DFT results

Calculations on a niobium atom occupying a gallium lattice site (Nb_{Ga}) in beta-gallium(III) oxide (charge +1, spin 1/2, on the Ga site with 6 O at a mean 2.00 Å, about Cs symmetry, nucleus: Nb with 6 O at 1.97 to 2.14 Å, part of the defect and with the most spin) with HSE06 (remark: not checked against measurements) yield a quadrupole coupling eQVzz/h of ⁹³Nb of 53.4 MHz and a field-gradient asymmetry η of 0.85.

With DD-PBE0 on HSE06 geometries, we obtain for a vacancy–niobium defect pair (Vac_{O}–Nb_{Zr}) in monoclinic zirconium dioxide (charge +2, spin 1/2, on the O site with 3 Zr at a mean 2.09 Å, about C1 symmetry, nucleus: Nb with 6 O at 1.93 to 2.24 Å, part of the defect and with the most spin) (remark: not checked against measurements) a quadrupole coupling eQVzz/h of ⁹³Nb of 85.0 MHz.

With DD-PBE0 on HSE06 geometries, we obtain for a vacancy–niobium defect pair (Vac_{O}–Nb_{Hf}) in monoclinic hafnia [P2_1/c] (charge 0, spin 1/2, on the O site with 4 Hf at a mean 2.20 Å, about C1 symmetry, nucleus: Nb with 6 O at 2.04 to 2.24 Å, part of the defect and with the most spin) (remark: not checked against measurements) a quadrupole coupling eQVzz/h of ⁹³Nb of -92.3 MHz.

Calculations on substitutional niobium (Nb_{C}) in cubic diamond (carbon) (charge -1, spin 1, about Td symmetry, nucleus: Nb with 12 C at 1.90 to 2.59 Å, part of the defect and with the most spin) with HSE06 (remark: not checked against measurements) yield a quadrupole coupling eQVzz/h of ⁹³Nb of 0.00 MHz.

Calculations on a niobium atom occupying a silicon lattice site (Nb_{Si}) in 4H-silicon carbide [P6_3mc] (4H polytype, charge 0, spin 1/2, on the quasi-cubic site of Si, about C1 symmetry, nucleus: Nb with 4 C at 2.02 to 2.12 Å, part of the defect and with the most spin) with HSE06 (remark: not checked against measurements; not fully relaxed) yield a quadrupole coupling eQVzz/h of ⁹³Nb of -55.3 MHz and a field-gradient asymmetry η of 0.61.

Calculations on Nb on Sn's site next to Zn on Sn's site in rutile SnO2 [P42/mnm] (charge +1, spin 1, about C1 symmetry, nucleus: Nb with 6 O at 1.83 to 2.10 Å, part of the defect, 4.89 Å from the atom with the most spin) with PBEsol on HSE06 geometries (remark: not checked against measurements; not a gapped ground state in this method; the sign means little, as η is near 1) yield a quadrupole coupling eQVzz/h of ⁹³Nb of -42.2 MHz.

With HSE06, we obtain for a niobium atom occupying a gallium lattice site (Nb_{Ga}) in gallium nitride (charge 0, spin 1, about C3v symmetry, nucleus: Nb with 4 N at 2.06 to 2.16 Å, part of the defect and with the most spin) (remark: not checked against measurements) a quadrupole coupling eQVzz/h of ⁹³Nb of -12.7 MHz and a field-gradient asymmetry η of 0.00.